First-principles data

tetragonal AlNbTiW [P4mm] was studied in r2SCAN+D3(BJ)-ATM, where its volume equals 16.3 Å³ per atom.
orthorhombic AgPt5Rh3 [Fmm2] was studied in PET-OMat-S (machine-learned potential), where its volume equals 15.3 Å³ per atom.
tetragonal BiINdO4Sb [I4/mmm] was studied in SevenNet-0 (machine-learned potential), where its volume equals 19.0 Å³ per atom.
MnCr2WO8 [Cmmm] was studied in r²SCAN, where its volume equals 10.2 Å³ per atom.
NbO2I [Pnma] was studied in r2SCAN+rVV10, where its volume equals 19.3 Å³ per atom.
tetragonal Al3Ru2Zn [P4/mmm] was studied in r2SCAN+SOC, where its volume equals 13.6 Å³ per atom.
monoclinic Ag2La2O5 [C2/m] was studied in r²SCAN, where its volume equals 15.2 Å³ per atom.
monoclinic Ga2MgSe2Te2 [C2] was studied in HSE06, where its volume equals 29.0 Å³ per atom.